Calculations on Li3NbO4(100) [I-43m] with an Ag(110) [Fm-3m] overlayer, fit 3 with r²SCAN+rVV10 with HSE06 band edges (remark: this method failed a lab check: a barrier's change between two metals on one substrate) yield an electron injection barrier of 1.47 eV and a hole injection barrier of 4.01 eV. Calculations on F-43m GaAs(110) on Pnma SrTa2O6(001), fit 2 with r²SCAN+rVV10 yield an interfacial work of separation of 0.543 J m-2, a shortest nearest-neighbour distance across the interface of 2.00 angstrom and an interface dipole Δ of 1.17 eV. Calculations on Hf5Si3/Ge(111) with DFT-r2SCAN yield an energy per unit interface area of 0.528 J m-2. Calculations on a film of CuGaS2(101) [I-42d] on Si3N4(10-10) [P31c] with r²SCAN+rVV10 with HSE06 band edges yield a valence-band offset (film minus the substrate) of 0.240 eV and a conduction-band offset (film minus the substrate) of -3.72 eV. Calculations on Pa3Al intermetallic [Pm-3m, cubic] with DFT-r2SCAN yield an E_form of -0.1 eV atom⁻¹. Calculations on the NbRu(110) [P4/mmm]/MoSe2(0001) [P63/mmc] interface with r²SCAN+rVV10 yield a shortest nearest-neighbour distance across the interface of 2.59 angstrom and an interface dipole Δ of -0.263 eV. With r²SCAN+rVV10 with HSE06 band edges, we obtain for CeO2(111) [Fm-3m] with a NbSe2(0001) [P63/mmc] overlayer (remark: this method failed a lab check: a barrier's change between two metals on one substrate) an electron injection barrier of 1.80 eV and a hole injection barrier of 1.68 eV. With r²SCAN+rVV10, we obtain for the RuAl(110) [Pm-3m]/As2Te3(100) [C2/m] interface, fit 4 (remark: this method failed a lab check: work of separation) an interfacial work of separation of 1.91 J m-2. With r²SCAN+rVV10, we obtain for I41/a CaMoO4(101) on P63mc ZnO(10-10) an interfacial work of separation of 0.945 J m-2, a shortest nearest-neighbour distance across the interface of 2.00 angstrom and an interface dipole Δ of -1.16 eV. Calculations on Fm-3m YB12(100) on P4/mmm TlAlF4(001) with r²SCAN+rVV10 with HSE06 band edges (remark: this method failed a lab check: a barrier's change between two metals on one substrate) yield an electron injection barrier of 1.53 eV and a hole injection barrier of 3.74 eV. With r²SCAN+rVV10, we obtain for the TiAl3(001) [I4/mmm]/Ba2SnO4(001) [I4/mmm] interface a shortest nearest-neighbour distance across the interface of 1.83 angstrom and an interface dipole Δ of 3.44 eV. Calculations on the RuAl(110) [Pm-3m]/Cu(110) [Fm-3m] interface, fit 4 with r²SCAN+rVV10 yield an interfacial work of separation of 3.76 J m-2, a shortest nearest-neighbour distance across the interface of 2.44 angstrom and a contact potential difference Φ(film) − Φ(substrate) of 0.234 eV. With r²SCAN+rVV10 with HSE06 band edges, we obtain for R-3m B13C2(01-12) on Fdd2 Ag2O3(010) (remark: this method failed a lab check: a barrier's change between two metals on one substrate) an electron injection barrier of 0.244 eV and a hole injection barrier of 1.46 eV. With r²SCAN+rVV10, we obtain for the TeO2(100) [P41212]/Cs2TeCl6(100) [Fm-3m] interface an interfacial work of separation of 0.330 J m-2, a shortest nearest-neighbour distance across the interface of 2.91 angstrom and an interface dipole Δ of 0.0554 eV. Calculations on the Pt(111)/TeO2(101) interface with r²SCAN+rVV10 with HSE06 band edges yield an electron injection barrier of 2.14 eV. Calculations on LaMn2Si2 [I4/mmm] with DFT-r2SCAN yield a bulk modulus of 87 GPa. With r²SCAN+rVV10, we obtain for the Cr3C2(001) [Pnma]/Ca2Al2O5(010) [Ima2] interface a shortest nearest-neighbour distance across the interface of 1.97 angstrom and an interface dipole Δ of 1.45 eV. Calculations on the NiAl(110)/corundum-type Al2O3(0001) interface with r²SCAN+rVV10 (remark: this method failed a lab check: a work of adhesion's change between two substrates) yield an interfacial work of separation of 1.44 J m-2, a metal–substrate work of adhesion W_a (not exceeding 2σ_metal) of 1.44 J m-2 and a Young contact angle θ_Y of 106 °. With r²SCAN+rVV10 with HSE06 band edges, we obtain for P21/c Mg3P2O8(011) on P21 HfZrO4(102) [ferroelectric hafnia (210)], fit 2 a valence-band offset (film minus the substrate) of -1.33 eV and a conduction-band offset (film minus the substrate) of 0.197 eV. Calculations on the LiCl(100) [Fm-3m]/CdZnTe2(100) [P-4m2] [zincblende (110)] interface with r²SCAN+rVV10 yield an interfacial work of separation of 0.182 J m-2, a shortest nearest-neighbour distance across the interface of 3.22 angstrom and an interface dipole Δ of 0.0518 eV. With r²SCAN+rVV10, we obtain for the TiGe2(010) [Fddd]/RhF3(0001) [R-3c] interface (remark: this method failed a lab check: work of separation) an interfacial work of separation of 3.10 J m-2. Calculations on the V3Sb(111) [Pm-3n]/Cu(111) [Fm-3m] interface, fit 2 with r²SCAN+rVV10 yield an interfacial work of separation of 3.29 J m-2, a shortest nearest-neighbour distance across the interface of 2.46 angstrom and a contact potential difference Φ(film) − Φ(substrate) of -1.00 eV. With r²SCAN+rVV10, we obtain for C2/m Nb6C5(021) on Fm-3m Cu(111), fit 3 an interfacial work of separation of 2.88 J m-2, a shortest nearest-neighbour distance across the interface of 1.99 angstrom and a contact potential difference Φ(film) − Φ(substrate) of -1.56 eV. Calculations on the Ag(111) [Fm-3m]/Ni3Si(111) [Pm-3m] interface with r²SCAN+rVV10 yield an interfacial work of separation of 2.71 J m-2, a shortest nearest-neighbour distance across the interface of 2.49 angstrom and a contact potential difference Φ(film) − Φ(substrate) of -0.596 eV.